DFT results

Ta$_3$Ni$_4$ intermetallic (I4/mmm); PET-OMat-S (machine-learned potential); cell volume per atom 14.0 Å^3/atom
iron bismuth oxide FeBi$_2$O$_6$ (Pnnm); hybrid DFT (HSE06); magnetization M 0.26 μB per atom